First-principles data

When a (110)-oriented film of IrW (≈8-Å-thick layer, film plane {100} in the underlying cubic frame) is calculated with r2SCAN, the near-Fermi-level density of states (DOS, window half-width ≈ 0.2 eV) is 0.852 states/eV per atom.
We ran r2SCAN on RuNb3 (space group Immm) and found that its near-Fermi-level density of states (DOS, window half-width ≈ 0.2 eV) is 0.584 states/eV per atom and its mean magnitude of the group velocity on the Fermi surface is 5.568 10⁵ m/s.
When Al5Co4Si(010) (space group C2/m) (slab thickness = 4.0 Å) is calculated with PBEsol, the near-Fermi-level density of states (DOS, window half-width ≈ 0.2 eV) is 0.869 states/eV per atom.
When inverse Heusler CoFe2Si (space group F-43m) is calculated with PBEsol, the near-Fermi-level density of states (DOS, window half-width ≈ 0.2 eV) is 0.412 states/eV per atom, the mean magnitude of the group velocity on the Fermi surface is 4.063 10⁵ m/s, the spin polarization near EF is 47.57 % and the maximum site-projected spin moment is 2.627 μB.
When Al3Ca2(100) (space group Fdd2) (slab thickness = 12.7 Å) is calculated with r2SCAN, the near-Fermi-level density of states (DOS, window half-width ≈ 0.2 eV) is 0.580 states/eV per atom.
When PdLaSb2(100) (space group P4/nmm) (slab thickness = 4.5 Å) is calculated with PBEsol, the near-Fermi-level density of states (DOS, window half-width ≈ 0.2 eV) is 0.551 states/eV per atom.
When the (100) surface of Au8Zn2Sn (space group C2/m) (21.2 Å film) is calculated with vdW-DF2, the near-Fermi-level density of states (DOS, window half-width ≈ 0.2 eV) is 0.287 states/eV per atom.
We ran r2SCAN on MoZrGe(001) (space group Pnma) (slab thickness = 4.1 Å) and found that its near-Fermi-level density of states (DOS, window half-width ≈ 0.2 eV) is 0.993 states/eV per atom.
When a (100)-oriented film of Au5Pd4 (≈8-Å-thick layer, film plane {110} in the underlying cubic frame) is calculated with r2SCAN, the near-Fermi-level density of states (DOS, window half-width ≈ 0.2 eV) is 0.757 states/eV per atom.
When the (11-20) surface of UCuGe (space group P-6m2) (6.1 Å film) is calculated with r2SCAN, the near-Fermi-level density of states (DOS, window half-width ≈ 0.2 eV) is 0.822 states/eV per atom, the spin polarization near EF is 44.56 % and the maximum site-projected spin moment is 2.654 μB.
When Al4Pt2Ru (space group R-3m) is calculated with r2SCAN, the near-Fermi-level density of states (DOS, window half-width ≈ 0.2 eV) is 0.252 states/eV per atom.
When TaHfSi (space group P4/nmm) is calculated with PBEsol, the near-Fermi-level density of states (DOS, window half-width ≈ 0.2 eV) is 0.410 states/eV per atom.
When Ga2Sr5(001) (space group C2/c) (slab thickness = 12.1 Å) is calculated with LDA, the near-Fermi-level density of states (DOS, window half-width ≈ 0.2 eV) is 1.094 states/eV per atom.
When Zn6IrCa2(0001) (space group P-3m1) (slab thickness = 11.9 Å) is calculated with PBEsol (remark: doubtful), the near-Fermi-level density of states (DOS, window half-width ≈ 0.2 eV) is 0.465 states/eV per atom.
When NiCa2(001) (space group Cmcm) (slab thickness = 11.9 Å) is calculated with r2SCAN, the near-Fermi-level density of states (DOS, window half-width ≈ 0.2 eV) is 0.754 states/eV per atom.
When SnZnY2(010) (space group P2_1/m) (slab thickness = 8.4 Å) is calculated with SOGGA, the near-Fermi-level density of states (DOS, window half-width ≈ 0.2 eV) is 0.947 states/eV per atom.